Calculations on Nb3B4 (001) [Immm] on CsAuCl3 (001) [I4/mmm] with r²SCAN+rVV10 with HSE06 band edges (remark: this method failed a lab check: a barrier's change between two metals on one substrate) yield a barrier height ΦBn of -0.184 eV and a barrier height ΦBp of 1.02 eV.
Calculations on SrSb2O6 (11-20) [P-31m] grown on TaBO4 (110) [I41/amd] with r²SCAN+rVV10 yield a work per unit area to separate the interface into two free surfaces of 1.64 J/m^2, a shortest distance across the interface of 1.94 Å and an interfacial dipole shift of -1.46 eV.
With r²SCAN+rVV10, we obtain for Na (110) [Im-3m] grown on Sc2C (01-11) [P-3m1], fit 3 a work per unit area to separate the interface into two free surfaces of 0.828 J/m^2, a shortest distance across the interface of 2.66 Å and an interfacial contact potential of -0.178 eV.
With r²SCAN+rVV10, we obtain for Fm-3m SrSe(100) on I41/amd ZrSiO4(110) a work per unit area to separate the interface into two free surfaces of 0.464 J/m^2, a shortest distance across the interface of 2.45 Å and an interfacial dipole shift of -0.740 eV.
With r²SCAN+rVV10, we obtain for FeP2 (101) [Pnnm] grown on La2O2S (01-11) [P-3m1] a work per unit area to separate the interface into two free surfaces of 1.02 J/m^2, a shortest distance across the interface of 1.67 Å and an interfacial dipole shift of 1.70 eV.
With r²SCAN+rVV10, we obtain for Nd2O2Se (0001) [P-3m1] grown on La2O3 (0001) [P-3m1] a work per unit area to separate the interface into two free surfaces of 2.10 J/m^2, a shortest distance across the interface of 2.40 Å and an interfacial dipole shift of 0.409 eV.
Calculations on YScO3 (001) [Pnma] grown on BAs (110) [F-43m] with r²SCAN+rVV10 yield a work per unit area to separate the interface into two free surfaces of 2.45 J/m^2, a shortest distance across the interface of 1.43 Å and an interfacial dipole shift of -3.44 eV.
With r²SCAN+rVV10, we obtain for TiSe2 (0001) [P-3m1] grown on AlF3 (0001) [R-3c] a shortest distance across the interface of 3.07 Å and an interfacial dipole shift of -0.0750 eV.
With r²SCAN+rVV10, we obtain for MgS (100) [Fm-3m] grown on SiO2 (100) [I-42d] a shortest distance across the interface of 1.90 Å.
Calculations on I-43m Li3NbO4(100) on P4mm PbTiO3(210) with r²SCAN+rVV10 yield a shortest distance across the interface of 1.91 Å and an interfacial dipole shift of -0.518 eV.
With r²SCAN+rVV10, we obtain for WN (0001) [P-6m2] grown on GdTaO4 (001) [P2/c] (remark: this method failed a lab check: work of separation) a work per unit area to separate the interface into two free surfaces of 2.31 J/m^2.
Calculations on R-3m B13C2(01-15) on P4/mmm BaNb4O6(001) with r²SCAN+rVV10 yield a work per unit area to separate the interface into two free surfaces of 1.90 J/m^2, a shortest distance across the interface of 1.48 Å and an interfacial contact potential of 1.65 eV.